Calculated properties

Compound	Symmetry	measured	Method	Result
triclinic Sr3Ge2O7	P-1	-	r2SCAN+rVV10	density 4.12 g/cm³; energy above competing phases 86 meV/atom; cohesive energy 5.45 eV/atom
monoclinic Ag2HgGeS4	Pc	Ag2HgGeS4 (orthorhombic): density 5.629 g/cm³ (calculated from X-ray cell)	r2SCAN+rVV10	density 5.63 g/cm³; energy above competing phases -6 meV/atom; cohesive energy 3.22 eV/atom
hexagonal CaZnGe	P63/mmc	-	r2SCAN meta-GGA	density 4.50 g/cm³; energy above competing phases 28 meV/atom; cohesive energy 3.07 eV/atom; states at Fermi level 0.23 per eV per atom
monoclinic Na2FeAlSi4O12	C2	-	r2SCAN+U	density 3.46 g/cm³; energy above competing phases 1 meV/atom
B1 MgS	-	density 2.68 g/cm³ (cubic, 298 K), cohesive energy 739 kJ/mol (heats of formation)	r2SCAN meta-GGA	density 2.66 g/cm³; energy above competing phases -842 meV/atom; cohesive energy 4.01 eV/atom
monoclinic RuAsTe	P21/c	density 8.58 g/cm³ (arsenopyrite type, 298 K, X-ray density)	r2SCAN+rVV10	density 8.52 g/cm³; energy above competing phases -50 meV/atom; cohesive energy 4.56 eV/atom
wurtzstannite Cu2CdGeS4	-	density 4.6 g/cm³ (orthorhombic, from X-ray cell)	r2SCAN+rVV10	density 4.68 g/cm³; energy above competing phases -4 meV/atom; cohesive energy 3.76 eV/atom
monoclinic C4N5S3	P21/c	-	r2SCAN+rVV10	density 2.25 g/cm³; energy above competing phases 297 meV/atom; cohesive energy 5.06 eV/atom
monoclinic ZnScGaO4	C2/m	-	r2SCAN+rVV10	density 5.17 g/cm³; energy above competing phases 28 meV/atom; cohesive energy 5.55 eV/atom
BaCoO2	P3121	-	r2SCAN meta-GGA	density 5.73 g/cm³; energy above competing phases 13 meV/atom; cohesive energy 5.12 eV/atom
rhombohedral RbSbTe2	R-3m	-	r2SCAN+rVV10	density 5.21 g/cm³; energy above competing phases -4 meV/atom; cohesive energy 2.76 eV/atom
Ge5SeS4	P21/c	-	r2SCAN+rVV10	density 4.38 g/cm³; energy above competing phases 25 meV/atom; cohesive energy 3.79 eV/atom